Computed values

With LAK, we obtain for TiZrN2 [#12] (remark: doubtful: it includes the strain energy of another functional's geometry) a formation energy from the elements of -1.76 eV/atom.

With PET-MAD-S 1.6 (machine-learned potential), we obtain for Al3NPAs [#156] a formation energy from the elements of -0.62 eV/atom.

With DFT (PBE), we obtain for Pb4CdS5 [#187] (remark: doubtful: it includes the strain energy of another functional's geometry) a formation energy from the elements of -0.45 eV/atom.

Calculations on Mn4N [Pm-3m] with BLYP (remark: doubtful) yield a formation energy from the elements of -0.15 eV/atom. In the lab, Mn4N (Pm-3m) shows a formation enthalpy of -128.7 kJ/mol (298 K).

With DFT (PBEsol), we obtain for AlInAsSb [#160] a formation energy from the elements of -0.13 eV/atom.

Calculations on Pt3S2Se4 [P-3m1] with rev-vdW-DF2 (remark: doubtful: it includes the strain energy of another functional's geometry) yield a formation energy from the elements of -0.38 eV/atom.

With DFT (LDA), we obtain for Hf2SrBaO6 [#125] (remark: doubtful: it includes the strain energy of another functional's geometry) a formation energy from the elements of -3.69 eV/atom.

With revPBE, we obtain for NbN [P63mc] a formation energy from the elements of -0.84 eV/atom. Experimentally, NbN (phase not stated) has a formation enthalpy of -56.2 kcal/mol (298 K).

Calculations on In8Te3Se3S2 [#6] with SevenNet-l3i5+D3(BJ) (machine-learned potential) yield a formation energy from the elements of -0.42 eV/atom.

With DFT (PBE), we obtain for TiCuPbO4 [#107] a formation energy from the elements of -1.51 eV/atom.

Calculations on V2Cr2BaO8 [#1] with PBE+U yield a formation energy from the elements of -2.55 eV/atom.

With SCAN, we obtain for WNbTe4 [#164] (remark: doubtful: it includes the strain energy of another functional's geometry) a formation energy from the elements of -0.22 eV/atom.